First-principles data

Within SevenNet-0 (machine-learned potential), Bi1 Na1 O6 Sc2 [R3] is found to have a volume of 13.2 Å³ per atom.